Computed values

With TM, we obtain for Si substituting for As (site 1 of 2) in Ca8As5P (I-4) (1 in 10) (remark: doubtful: it includes the strain energy of another functional's geometry) a substitutional energy of 2.07 eV.

With HSE06, we obtain for the (010) surface of MnPt2Zn8 (Immm) (d_slab = 10.5 Å) (remark: not the ground state) an electron work function of 4.30 eV.

Calculations on AgIn2AsSe2 (I-4m2) with GAM yield a Hill shear modulus of 15.95 GPa, a Young's modulus (Voigt–Reuss–Hill average) of 41.74 GPa, a C11 of 65.10 GPa, a C12 of 15.91 GPa, a C13 of 28.54 GPa and a C33 of 50.17 GPa.

Calculations on the (100) surface of CoNi4Al5 (C2/m) (d_slab = 11.7 Å) with PBEsol yield a mean density of states in a window of roughly ±0.2 eV centred on E_F of 0.528 states/eV per atom.

With r²SCAN+SOC, we obtain for Si substituting for Ga in Sc10Ga3As3 (P-62m) (1 in 6) a mean density of states in a window of roughly ±0.4 eV centred on E_F of 0.634 states/eV per atom.

With rev-vdW-DF2, we obtain for W2MoS4Te2 (Cm) a formation energy of -0.67 eV atom⁻¹.

Calculations on a neutral Al vacancy in Zn3Ga3Al (R-3) (28-atom cell, from the pure elements) with r²SCAN+SOC (remark: doubtful: it includes the strain energy of another functional's geometry) yield a defect formation energy of 0.34 eV.

Calculations on the (110) surface of Fe4IrAl5 (P4/mmm) (d_slab = 8.2 Å) with r2SCAN yield a mean density of states in a window of roughly ±0.2 eV centred on E_F of 0.468 states/eV per atom, a spin polarization near E_F of -29.23 % and a largest atomic spin magnetic moment of 2.794 μB.

With r2SCAN, we obtain for neutral V(O) (1-fold site) in RuCu2O5 (C2/m) (32-atom simulation cell, with respect to the elemental phases) a defect formation energy of 2.02 eV.

Calculations on the (001) surface of ScNbGe (P4/nmm) (d_slab = 22.1 Å) with AM05 yield a mean density of states in a window of roughly ±0.2 eV centred on E_F of 0.895 states/eV per atom.

With r²SCAN+rVV10, we obtain for TiSnPt2Se8 (C2/m) an a-axis length of 23.30 Å, a lattice constant b of 3.711 Å and a unit-cell edge length c of 6.524 Å.

Calculations on the (100) surface of Mg2SnSiAs4 (I-4) (d_slab = 15.0 Å) with HISS yield a computed lowest direct band-gap energy E_dir of 1.805 eV.

With HSE06, we obtain for the (110) surface of LaYInGa (P4mm) (d_slab = 7.8 Å) a computed VBM–CBM gap of 0.00 eV.

With HSE06, we obtain for Pt6AuSn (P4/mmm) a mean density of states in a window of roughly ±0.4 eV centred on E_F of 0.706 states/eV per atom.

Calculations on the (110) surface of Pt2PdB (Cmcm) (9.7 Å film) with vdW-DF2 (remark: doubtful: it includes the strain energy of another functional's geometry) yield an E_surf of 1.09 J/m2.

Calculations on the (001) surface of PdAu2Cu2Zn2 (C2/m) (18.8 Å film) with optB88-vdW yield a mean density of states in a window of roughly ±0.2 eV centred on E_F of 0.271 states/eV per atom.